At the r2SCAN+rVV10 level, CsLuTe$_{2}$ (0001) (P$\bar{3}$m1, #164) shows a surface energy of 0.47 J m⁻².

According to r2SCAN+rVV10, CsPt$_{2}$Pb (0001) (P6$_{3}$/mmc, #194) has a surface energy of 0.35 J m⁻².

According to r²SCAN, CaDy$_{2}$ThS$_{6}$ (101) (P2$_{1}$/m, #11) has a surface energy of 0.39 J m⁻².

At the GGA-PBE level, ThGa (010) (Pnma, #62) shows a surface energy of 1.26 J m⁻².

According to r2SCAN+rVV10, the (01-12) surface of RbCoO2 (R-3m) (no spin) has a surface energy of 0.88 J m⁻².

At the GGA-PBE level, Ba$_{3}$Pb$_{5}$ (001) (Cmcm, #63) shows a surface energy of 0.47 J m⁻².

According to r2SCAN+rVV10, LiRu$_{2}$Al$_{3}$ (010) (Cmmm, #65) has a surface energy of 1.99 J m⁻².

According to r2SCAN+rVV10, the (10-11) surface of Zr2SnC MAX phase (P63/mmc) has a surface energy of 2.08 J m⁻².

At the GGA-PBE level, the (10-10) surface of PdCu2 (P-3m1) shows a surface energy of 1.46 J m⁻².

At the r2SCAN+rVV10 level, the (211) surface of MoN2 (I-42d) (remark: may be polar) shows a surface energy of 1.10 J m⁻².

According to GGA-PBE, BaGa$_{4}$ (112) (I4/mmm, #139) has a surface energy of 0.60 J m⁻².

According to r²SCAN, K$_{7}$LiSc$_{8}$Cl$_{16}$F$_{16}$ (11$\bar{1}$) (C2, #5) has a surface energy of 0.40 J m⁻².